Within PBEsol+SOC, a (100)-oriented surface of intermetallic HoAu2 (I4/mmm) (film thickness 3.7 Å) is found to have a magnetic moment per atom of 1.15 μ_B/atom.

MnWB4 (manganese tungsten boride) (P21/m) was studied in GGA-PBEsol, where its magnetic moment per atom equals 0.07 μ_B/atom.

Within LDA+U, INU (P4/nmm) is found to have a magnetic moment per atom of 0.67 μ_B/atom.

Within GGA-PBEsol, a (110) film of Ta4WMo (about 9 Å thick, with Cr for the outermost W) is found to have a magnetic moment per atom of 0.02 μ_B/atom.

A (100) film of Ru2Co3 (about 11 Å thick ({211} on the underlying cubic axes), with Ag for the outermost Ru) was studied in HISS, where its magnetic moment per atom equals 1.60 μ_B/atom.

Within GGA-PBEsol, a (11-20)-oriented surface of intermetallic Co2NiCu3 (P3m1) (film thickness 6.2 Å) is found to have a magnetic moment per atom of 0.68 μ_B/atom.

A (11-20)-oriented surface of Y2Ni2Se (yttrium nickel selenide) (R-3m) (film thickness 7.8 Å) was studied in r2SCAN+rVV10, where its magnetic moment per atom equals 0.00 μ_B/atom.

U2SiGeO8 (I-4) was studied in HISS, where its magnetic moment per atom equals 0.33 μ_B/atom.

Mn4ZrTiSe8 (manganese zirconium titanium selenide) (P-1) was studied in GGA-PBEsol, where its magnetic moment per atom equals 1.08 μ_B/atom.

Within r2SCAN meta-GGA, Ti4IrCo (P4/mmm) is found to have a magnetic moment per atom of 0.09 μ_B/atom.

A thin (001)-oriented layer of intermetallic Nb2Co7 (t ≈ 12 Å, outermost Co atoms replaced with Cu) was studied in HSE12s, where its magnetic moment per atom equals 0.95 μ_B/atom.

Within DFT-LDA, GeMnSe4 (P2/m) is found to have a magnetic moment per atom of 0.45 μ_B/atom.

Within r2SCAN meta-GGA, a (100)-oriented surface of intermetallic MnPtCu2 (I4/mmm) (film thickness 5.5 Å) is found to have a magnetic moment per atom of 1.18 μ_B/atom.

Within HSE06 hybrid DFT, a (001)-oriented surface of MoSn2O6 (molybdenum tin oxide) (P42/mnm) (film thickness 4.9 Å) is found to have a magnetic moment per atom of 0.22 μ_B/atom.

intermetallic FeCoZn (I4mm) was studied in TM, where its magnetic moment per atom equals 1.39 μ_B/atom.

Within r2SCAN+rVV10, a (11-20)-oriented surface of intermetallic Co2AgCu (R3m) (film thickness 3.9 Å) is found to have a magnetic moment per atom of 0.96 μ_B/atom.